Calculated properties

CCSD(T)//ωB97X-D3(BJ) predicts that the gas-phase dissociative ionization e⁻ + C6H5Cl → Ph⁺ + Cl + 2 e⁻ (parent molecule: chlorobenzene) has a 0 K thermochemical limit for the reaction of 12.35 eV.

B2GP-PLYP-D3(BJ)//ωB97X-D3(BJ) predicts that the gas-phase dissociative ionization e⁻ + SiEt2Cl2 → SiEtCl2⁺ + C2H5 + 2 e⁻ (remark: not checked against measurements) has a 0 K thermochemical limit for the reaction of 10.85 eV.

r2SCAN-D4//ωB97X-D3(BJ) predicts that the gas-phase dissociative ionization e⁻ + GeMe3Cl → GeMe2Cl⁺ + CH3 + 2 e⁻ (remark: not checked against measurements) has a 0 K thermochemical limit for the reaction of 10.13 eV.

PBE0-D3(BJ)//ωB97X-D3(BJ) gives the reaction Mo(C4H6)(CO)2(g) + e⁻ → Mo(C4H6)(CO)(g) + CO⁺(g) + 2e⁻ (ligand: butadiene) (remark: not checked against measurements) a 0 K thermochemical limit for the reaction of 16.04 eV.